formula	space group	theory	absorption cross section per unit volume of a small sphere in water from 400 to 700 nm [μm²/μm³]	absorption cross section per unit volume of a small sphere in water from 700 to 1350 nm [μm²/μm³]
Pt2AuAl4	C2/m	DFT (r2SCAN)	21	5.3
HfZr₂TiN	P4/mmm, #123	DFT (r2SCAN)	16	5.5